Computed values

compound	system	method	remark	ΔE_ads (negative means binding) [eV]
Cl adatom on clean Al(111)	coverage of 0.91 nm⁻²	RPA@PBEsol//r2SCAN+rVV10	not checked against measurements	-3.20